First-principles data

Crystal & Method & B$_0$ [GPa] & measured \\
\hline
4H-germanium & PBEsol & 65 & Ge (phase not stated): bulk modulus 77 GPa (powder, from equation-of-state fit, energy-dispersive X-ray diffraction) \\